SbTaS2Se2 (P-6m2), neutral S-on-Se antisite, 24-atom cell
functional: PBE+D3(BJ)
DOS within ~0.4 eV of E$_{F}$: 0.531 states/eV per atom

SiC (Cm)
functional: r²SCAN
remark: doubtful
DOS within ~0.4 eV of E$_{F}$: 0.116 states/eV per atom

CoNi$_{3}$Si$_{8}$ (No. 221), neutral cobalt-on-nickel antisite defect, 24-atom cell
functional: PBE
DOS within ~0.4 eV of E$_{F}$: 0.199 states/eV per atom

NdB$_{6}$ (No. 221)
functional: LAK
remark: doubtful
DOS within ~0.4 eV of E$_{F}$: 0.479 states/eV per atom

HfCoSi (No. 44), under -0.75% of biaxial strain in the (110) plane (on the ordered crystal's own axes)
functional: PBEsol
remark: doubtful
DOS within ~0.4 eV of E$_{F}$: 1.084 states/eV per atom
degree of spin polarisation around E$_{F}$: -19.54 %

LiRh$_{2}$Si$_{2}$ (No. 127), indium-on-silicon substitution, 1 in 12
functional: r2SCAN+SOC
DOS within ~0.4 eV of E$_{F}$: 0.238 states/eV per atom

SrPtSb (No. 187)
functional: PBEsol
DOS within ~0.4 eV of E$_{F}$: 0.487 states/eV per atom
Γ-point frequency of the computational cell's topmost phonon branch: 198.9 cm^-1

Ga$_{2}$Al$_{2}$N$_{2}$AsP (No. 3), carbon-on-phosphorus substitution, 1 in 4
functional: PBE
remark: doubtful
DOS within ~0.4 eV of E$_{F}$: 0.166 states/eV per atom

SrAlSn (P63/mmc)
functional: PBEsol
DOS within ~0.4 eV of E$_{F}$: 0.211 states/eV per atom

inverse perovskite Ti$_{3}$InC, magnesium-on-indium substitution, 25% Mg
functional: PBE
DOS within ~0.4 eV of E$_{F}$: 0.700 states/eV per atom

Si3CGe2 (P3m1)
functional: LDA
DOS within ~0.4 eV of E$_{F}$: 0.140 states/eV per atom

TeSe (No. 123)
functional: PBE
DOS within ~0.4 eV of E$_{F}$: 0.608 states/eV per atom